gas-phase dissociation ZnMe(StBu)⁺ → ZnMe + StBu⁺ (rearranged) | ωB97M-V//ωB97X-D3(BJ) (remark: not checked against measurements) | dissociation energy at 0 K 1.52 eV
gas-phase fragmentation SO2H2⁺ → HSO2⁺ + H with rearrangement of the fragment ion | ωB97M-V//ωB97X-D3(BJ) (remark: not checked against measurements; the ion is at best metastable) | dissociation energy at 0 K -0.96 eV
gas-phase fragmentation of the FeOCl2⁻ anion to Cl⁻ and neutral FeOCl | ωB97M-V//ωB97X-D3(BJ) (remark: not checked against measurements; the double hybrid and the other functionals disagree; a ground state's spin is unsure) | dissociation energy at 0 K 2.87 eV
the gas-phase dissociation Ti(SiH3)(OMe)3⁻ → Ti(SiH3)(OMe)2 + OCH3⁻ | ωB97M-V//ωB97X-D3(BJ) (remark: not checked against measurements) | dissociation energy at 0 K 3.74 eV
gas-phase dissociation GaMe3(NCMe)⁻ → GaMe2(NCMe)⁻ (as loosely held pieces) + CH3, NCMe: acetonitrile | ωB97M-V//ωB97X-D3(BJ) (remark: not checked against measurements) | dissociation energy at 0 K 2.38 eV
the gas-phase dissociation ZnMe2(SMe2)⁺ → ZnMe2 + Me2S⁺ | ωB97M-V//ωB97X-D3(BJ) (remark: not checked against measurements) | dissociation energy at 0 K 1.03 eV
gas-phase dissociation WO2(OMe)2⁻ → WO2(OMe) + OCH3⁻ | ωB97M-V//ωB97X-D3(BJ) (remark: not checked against measurements) | dissociation energy at 0 K 4.03 eV
gas-phase fragmentation of the CCl3Br⁻ anion to Cl⁻ and neutral CCl2Br | ωB97M-V//ωB97X-D3(BJ) (remark: not checked against measurements) | dissociation energy at 0 K 0.75 eV